{"compound": "Nb-Pt compound Nb₂Pt₃", "space_group": "Immm", "system": "(001) surface plane, t_film = 14.2 Å", "method": "HSE", "calculated band gap [eV]": 0.0}
{"compound": "lithium yttrium sulfide LiYS₂", "space_group": "I4₁/amd", "system": "(110) surface plane, t_film = 9.5 Å", "method": "HISS", "remark": "doubtful: it includes the strain energy of another functional's geometry", "surface energy [J/m2]": 1.0}
{"compound": "RuNiCu2", "space_group": "R3m", "system": "(11-20) surface, 3.9 Å film", "method": "HSE", "spin polarisation near the Fermi level [%]": -12.55, "largest spin moment on one atom [μB]": 1.548}
{"compound": "Ca₆NSSn₂", "space_group": "Fm3̄m", "system": "Al_Sn center, site fraction 1/8", "method": "r²SCAN", "lattice constant a [Å]": 10.19, "mean distance from the doped site to its 12 nearest neighbours [Å]": 3.657, "change in volume per atom [%]": 0.223}
{"compound": "lanthanum palladium silicide La₂PdSi₃", "space_group": "Fmmm", "system": "neutral Si_Pd center, 24-atom host supercell", "method": "HISS", "density of states within about 0.4 eV of the Fermi level [states/eV per atom]": 0.282}
{"compound": "La5Sn3O", "space_group": "P63/mcm", "system": "Bi substituting for Sn, 1 in 12", "method": "GGA-PBEsol", "substitution energy [eV]": -0.4}
{"compound": "magnesium zinc telluride MgZn₂Te₃", "space_group": "I4̄m2", "system": "(100) surface plane, t_film = 8.7 Å", "method": "MACE-MPA-0+D3(BJ) (machine-learned potential)", "surface energy [J/m2]": 0.4}
{"compound": "BaRh6Si4", "space_group": "P-6m2", "system": "Sn substituting for Si (9-fold site), 25% Sn", "method": "HSE", "density of states within about 0.4 eV of the Fermi level [states/eV per atom]": 0.243}
{"compound": "BInN₂", "space_group": "I4̄2d", "method": "GGA-PBEsol", "calculated band gap [eV]": 1.9}
{"compound": "iridium palladium silicide Ir₂PdSi₂", "space_group": "P4/mbm", "system": "neutral Va_Si center, 40-atom host supercell", "method": "r2SCAN+SOC", "density of states within about 0.4 eV of the Fermi level [states/eV per atom]": 0.378}
{"compound": "C₃Hf₂Mo₂Si", "space_group": "P3m1", "system": "P_C center (site 1 of 6), 16.7% P-doped", "method": "DFT-LDA", "density of states within about 0.4 eV of the Fermi level [states/eV per atom]": 0.444}
{"compound": "Ti-Ru-Rh-Al compound TiRu₃RhAl₃", "space_group": "P4mm", "method": "r2SCAN-L", "remark": "doubtful: it includes the strain energy of another functional's geometry", "energy of formation [eV/atom]": -0.8}
{"compound": "barium zinc nitride Ba₄Zn₄N", "space_group": "I4/mmm", "method": "r²SCAN", "lattice constant a [Å]": 7.915, "lattice constant c [Å]": 8.673}
{"compound": "Mo₂SSe₂Te", "system": "two-dimensional (2D) nanosheet", "method": "r²SCAN", "remark": "doubtful", "ionization energy [eV]": 5.1}
{"compound": "Y4Ga2O", "space_group": "I4/mmm", "method": "MACE-MPA-0 (machine-learned potential)", "remark": "without LO-TO splitting", "top optical phonon [cm-1]": 402}
{"compound": "hafnium titanium molybdenum nitride Hf₃Ti₃Mo₂N₈", "space_group": "P2/m", "method": "GGA-PBEsol", "volume [Å³/atom]": 10}
{"compound": "Y2GeCl2", "system": "neutral Y vacancy in a sheet, 45-atom cell", "method": "GGA-PBEsol", "remark": "doubtful", "work function [eV]": 4.2}
{"compound": "Fe-Co-Pt-Ni compound Fe₃CoPtNi", "space_group": "P4mm", "method": "PET-OMat-S (machine-learned potential)", "energy of formation [eV/atom]": -0.1}
{"compound": "As₂Ga₄In₃P₅", "space_group": "Cm", "system": "neutral Fᵢ center, relative to the pure elements, supercell of 42 atoms", "method": "vdW-DF-cx", "remark": "doubtful: it includes the strain energy of another functional's geometry", "defect formation energy [eV]": -1.8}
{"compound": "Al₅N₃O₃", "space_group": "Pmm2", "system": "neutral Va_O center (2-fold site), 44-atom host supercell", "method": "BLYP+D3(BJ)", "calculated widest gap near the Fermi level [eV]": 2.731, "calculated gap between filled and empty levels [eV]": 2.731}
{"compound": "SrMgGe", "space_group": "Pnma", "system": "(001) surface, 8.5 Å film", "method": "GGA-PBEsol", "remark": "doubtful: the gap is so narrow that the bands may be crossed or inverted", "calculated smallest direct gap [eV]": 0.085}
{"compound": "barium thallium niobium oxide Ba₂TlNbO₆", "space_group": "R3̄", "system": "neutral Tl_Ba center, 30-atom host supercell", "method": "SOGGA11", "remark": "doubtful: the moment doesn't fit the electron count, so bands are partly filled on this k-mesh", "net spin moment of the cell [μB]": 0.875, "largest spin moment on one atom [μB]": 0.264}
{"compound": "aluminum indium gallium selenide AlIn₄GaSe₆", "space_group": "Cm", "method": "rev-vdW-DF2", "mean electron mass [m_e]": 0.09}
{"compound": "magnesium copper arsenide MgCuAs", "space_group": "P6₃mc", "method": "r²SCAN", "energy of formation [eV/atom]": -0.4}